First-principles data

* gas-phase ion-pair formation e⁻ + SnCl2(OiPr) → SnCl(OiPr)⁺ + Cl⁻ + e⁻: B2GP-PLYP-D3(BJ)//ωB97X-D3(BJ) (remark: not checked against measurements) thermochemical threshold energy at 0 K 7.39 eV
* gas-phase ion-pair formation e⁻ + MoO2(acac) → MoO2⁺ + acac⁻ + e⁻, acac: acetylacetonato: PBE0-D3(BJ)//ωB97X-D3(BJ) (remark: not checked against measurements) thermochemical threshold energy at 0 K 11.17 eV